Calculations on a freestanding (100) thin film (t = 1.1 nm) of cubic Mo [Im-3m] (slab of 7 atomic layers, ordered H adlayer (10.1 atoms/nm²) on the top surface, 300 K, transport along [011]) with DFT (r2SCAN) (remark: not checked against measurements) yield a ballistic conductance per unit width of 12.2 G₀/nm, a Sharvin conductance per unit area of 0.856 ×10¹⁵ S/m², a ratio of ballistic conductance per cross-sectional area to that of the bulk of 0.744 and a σ/σ_bulk in the constant relaxation time approximation with τ = τ_bulk of 0.362.
With PBEsol on r2SCAN+rVV10 geometries, we obtain for Ti- and O-deficient CaTiO3 perovskite (1 V_Ti and 2 V_O in 8 formula units) (most favorable arrangement found, cell and ions relaxed, space group P1, referred to pseudo-cubic axes a ≤ b ≤ c) (remark: not checked against measurements) an average Born effective charge of Ca along the a axis of 2.49 e, a mean Ca BEC along b of 2.46 e, a mean Z*cc(Ca) of 2.33 e, an average Born effective charge of Ti along the a axis of 5.76 e, a mean Ti BEC along b of 5.90 e and a mean Z*cc(Ti) of 6.06 e.
With r2SCAN+rVV10, we obtain for initially clean m-HfO2(001) after O → 2 Br exchange at 0.9 O/nm² (rearranged structure) (1.05 nm² surface cell) an average Bader charge, before surface modification, on surface Hf atoms that receive 1 added Br of 2.66 e, a post-modification mean Bader charge of surface Hf bound to 1 added Br of 2.62 e, an initial mean bond distance to back-bonded O neighbors, intact bonds, for surface Hf that takes up 1 added Br of 2.088 Å and a dbb(Hf–O), mean over intact back bonds, after modification, surface Hf bonded to 1 added Br of 2.074 Å.
With scalar-relativistic LDA, we obtain for the Be + Sc system (two neutral atoms in free space) (lowest-energy state found, zero impact parameter, as a function of c.m. collision energy) (remark: not checked against measurements) a closest-approach distance at 1 eV of 1.711 Å, a closest-approach distance at 3 eV of 1.485 Å, a closest-approach distance at 10 eV of 1.166 Å, a closest-approach distance at 30 eV of 0.932 Å, a closest-approach distance at 100 eV of 0.684 Å and a closest-approach distance at 300 eV of 0.4576 Å.
Calculations on orthorhombic Ga3Pt5 [Cmmm] (geometry optimized at the r²SCAN level, axis convention c < a < b) with LAK (remark: the lattice has imaginary phonons at 295 K in one or more functionals) yield an average carrier speed at the Fermi level of 7.35 ×10⁵ m/s.
With r2SCAN+rVV10, we obtain for the reaction MoCl5 → MoCl3* + Cl* + Cl* (in which further bonds part too) on clean C54-TiSi2(001) (1.57 nm² supercell) (remark: other bonds change too; the slab has a lower form) a transition-state Bader charge of the reacting Ti atom of 1.38 e, a transition-state Bader charge of the reacting Si atom of -0.44 e, a transition-state Bader charge of the reacting Mo atom of 1.18 e and a transition-state Bader charge of the reacting Cl atom of -0.63 e.
With hybrid DFT (HSE06), we obtain for a native O interstitial in wurtzite OZn (charge +1, spin 1/2, about C1 symmetry, nucleus: O with 4 Zn at 1.93 to 1.98 Å, 2.86 Å from the atom with the most spin) an isotropic hyperfine parameter a for ¹⁷O of -5.44 MHz, an anisotropic part b of the ¹⁷O hyperfine interaction (A∥ = a_iso + 2b) of -3.56 MHz, an oxygen-17 quadrupole coupling constant (QCC) of -0.95 MHz, an electric field gradient asymmetry parameter of 0.30, a Voronoi atomic spin population ρ of 0.019 electrons and an atomic s spin population ρs (PAW sphere) of 0.001 electrons.
With r2SCAN+rVV10, we obtain for single Sn atom on freestanding monolayer 1H-WS2 with a V_W defect (at the energy maximum along the penetration reaction coordinate) an out-of-plane distance from the centre plane of the sheet of 1.65 Å, a net atomic charge of Sn from Bader analysis of 1.33 e, a Hirshfeld magnetic moment of Sn of 0.00 μB, a total magnetization of 0 μB, a closest Sn–S distance of 2.33 Å and a deformation energy of the sheet of 1.79 eV.
With DD-r2SCAN, we obtain for a defect pair of a B atom occupying a Si lattice site and a missing C atom in 3C-CSi [F-43m] (ground-state configuration in each charge state) (remark: not checked against measurements) a lowest diagonal component of the elastic dipole tensor in its principal axes, for charge state +1 and a Fermi level at the valence band edge (positive if it swells the crystal) of -15.7 eV, a middle of the three eigenvalues of the elastic dipole P, charge state q = +1, Fermi level pinned at the VBM, P > 0 for expansion of -15.7 eV and a highest principal component of the elastic dipole tensor, P_max (charge state +1, Fermi level at the valence band maximum, positive for expansion of the host) of 2.0 eV.
With ωB97M-V/SMD//B3LYP-D4, we obtain for the aqueous cleavage of the Si-O bond of Si(OSiH3)2(CH3)-OSiH3 (a cluster model of a low-k organosilicate) by HF with acetic acid (with 3 extra water molecules treated explicitly, 1 mol L⁻¹ preassembled etchant, via an associative pathway) (remark: this method missed its lab check; the change with temperature is unreliable) an activation free energy at 80 °C (largest rise from the reactants or any earlier minimum) of 83.4 kJ mol⁻¹ and a log10 of the pseudo-first-order Eyring rate constant per bond in s⁻¹ at 80 °C and 1 mol/L preassociated etchant of 0.5.
Calculations on an adlayer of atomic N on Al-terminated γ-TiAl(110) (surface cell area 1.37 nm²) with RPBE//rev-vdW-DF2 (remark: not checked against measurements; the surface itself rearranges; lies above a mixture of thinner and denser layers in rev-vdW-DF2) yield an adsorbate formation energy averaged over the layer, 6.6 nm⁻², with the chemical potential set by N2(g) of -1.16 eV and an adsorbate formation energy averaged over the layer, 8.8 nm⁻², with the chemical potential set by N2(g) of -1.10 eV.
Calculations on a Ga atom (neighbours O at 1.80, 1.84, 1.89 and 1.91 Å; nearest metal Ga at 2.88 Å; 3.98 Å from the defect) at interstitial H (charge 0; as H on metal; nearest metals Zn at 1.9 Å, Ga at 1.9 Å, Ga at 2.2 Å, Ga at 2.9 Å and Zn at 2.9 Å) in non-crystalline Ga-Zn oxide of metal composition Ga:Zn = 5:1 with HSE06 on r2SCAN geometries (remark: a learned potential made the glass; this method's Ga and In couplings were 30 to 70% too small in two measured radicals; the isotropic part lacks core polarization; this form is never the stable one in HSE06) yield a ⁶⁹Ga isotropic hyperfine coupling constant of 33.1 MHz, a principal hyperfine parameter Aii(⁶⁹Ga), smallest by absolute value of 28.1 MHz, a principal ⁶⁹Ga hyperfine coupling constant of intermediate magnitude of 28.5 MHz and a principal ⁶⁹Ga HFCC (largest in magnitude) of 42.6 MHz.
With binary-encounter-Bethe (BEB) theory on Hartree-Fock orbitals with an ωB97M-V threshold, we obtain for gaseous SnF2(OH)2 (name: difluorodihydroxotin) (remark: not checked against measurements) a Maxwellian-averaged ionization rate coefficient at an electron temperature of 2 eV of 3.7e-17 m³/s, a Maxwellian-averaged ionization rate coefficient at an electron temperature of 3 eV of 5e-16 m³/s, a Maxwellian-averaged ionization rate coefficient at an electron temperature of 5 eV of 5e-15 m³/s and a Maxwellian-averaged ionization rate coefficient at an electron temperature of 10 eV of 3.7e-14 m³/s.
Calculations on [Ru(HSO4)(H2O)5]²⁺ dissolved in water (octahedral, doublet, ligand bound by 1 sulfuryl O, protonated at sulfuryl O; ligand, in any protonation state: sulfate) with B3LYP-D4/C-PCM with no outer waters yield a length of the O–H bond to the most positive H atom of 0.976 Å, a zero-point energy (ZPE) of 416.7 kJ mol⁻¹ and a coordination number of ruthenium of 6.
Calculations on BF3 adsorbed on bare Si0.5Ge0.5(100), with buckled dimers (p(2×2)) (coverage 0.82 per nm², reacted: split into BF2 (on Ge) and F (on Si), 1 B-F bond opened) with RPBE-D3//r2SCAN+rVV10 (remark: the same calculation in r2SCAN+rVV10 missed its lab check; one random arrangement of the alloy; other products may be lower) yield an energy of reactive adsorption from the gas phase, negative for exothermic adsorption of -0.87 eV.
With r2SCAN+rVV10 with PBEsol's Born charges and ε∞, we obtain for SrTiO3 (perovskite, 8 f.u. cell, 4 Ba in place of Sr) (one quasi-random cell, (110) film at +2% biaxial strain, space group Cc, pseudocubic axes a ≤ b, single domain at 0 K and fixed strain) (remark: this method missed its lab check; for one orientation of the dopants; the cell is polar, so this may be a frozen ferroelectric's response; omits the quantum motion that keeps real SrTiO3 non-polar) a large-signal εr (E ⊥ film plane, ±1 MV/cm) of 80.1, an out-of-plane induced polarization at 1 MV/cm of 7.00 μC/cm² and a stored energy density U (E = 1 MV/cm, out of plane) of 3.72 J/cm³.
With RPBE on rescaled r2SCAN geometries, we obtain for a freestanding (111) thin film (t = 2.3 nm) of cubic Al [Fm-3m] (10 ML thick) (remark: this method missed its lab check on elements' work functions) a workfunction ϕ of 3.94 eV.
With TASK, we obtain for hexagonal close-packed Os (remark: not checked against measurements) a ballistic conductance per unit area across the (0001) plane of 1.44 ×10¹⁵ S/m², a ballistic conductance per unit area across the (10-10) plane of 1.13 ×10¹⁵ S/m², a ballistic conductance per unit area across the (11-20) plane of 1.19 ×10¹⁵ S/m², a ballistic conductance per unit area across the (10-11) plane of 1.35 ×10¹⁵ S/m² and an orientation-averaged ballistic conductance per unit area of 1.35 ×10¹⁵ S/m².
With HSE06 on r2SCAN geometries, we obtain for an H atom (of a hydroxyl; nearest O at 0.976 and 2.07 Å; its O has In at 2.14 Å (which has 5 O), In at 2.35 Å (6 O), In at 2.41 Å (6 O)) at interstitial H (charge -1; as a hydroxyl; nearest metals In at 2.4 Å, In at 2.6 Å, Zn at 2.6 Å, In at 2.6 Å and In at 3.3 Å) in amorphous In-Ga-Zn oxide (In:Ga:Zn = 2:1:1) (remark: such values missed their lab check, which had only other elements; a learned potential made the glass; it may ionize in a larger cell; metals trap two of the electrons, and in HSE06 such forms are almost never as stable as charge +1) a ²H C_Q of 0.267 MHz and a quadrupolar asymmetry parameter ηQ of 0.01.
With B2GP-PLYP-D3(BJ)//ωB97X-D3(BJ), we obtain for the gas-phase dissociative ionization e⁻ + AlMe2(AsH3) → AlMe2 + AsH3⁺ + 2 e⁻ (remark: not checked against measurements) an Eth (thermochemical, 0 K) of 9.96 eV.
Calculations on isopropoxodimethylaluminium adsorbed on a full inhibitor layer of aniline (bound by aniline → C6H6N* + ½ H2; 1.9 per nm²) on bare Ru(0001) surface (surface cell area 1.57 nm², p = 10 Pa) with transition-state theory on optB88-vdW//r2SCAN+rVV10 (remark: not checked against measurements; with estimated vibrations) yield a base-10 logarithm of the equilibrium fractional coverage of the intact adsorbate at 250 °C, without reactions of 0.0.
With PBE0-D3(BJ)//ωB97X-D3(BJ), we obtain for the gas-phase electron-impact dissociative ionization RuF6 + e⁻ → F⁺ + RuF5 + 2e⁻ (remark: not checked against measurements) an Eth (thermochemical, 0 K) of 19.13 eV.
Calculations on single Li atom on freestanding monolayer 1H-WS2 with a V_W defect with rev-vdW-DF2 on r2SCAN+rVV10 geometries (remark: not checked against measurements; leaving the opening costs more) yield a penetration barrier through the sheet from the most stable site of 0.73 eV.
Calculations on tBuOH adsorbed on bare Rh(111) (1.01 intact molecules per nm²) with rev-vdW-DF2 yield a length of the shortest adsorbate-to-surface O-Rh bond of 2.24 Å.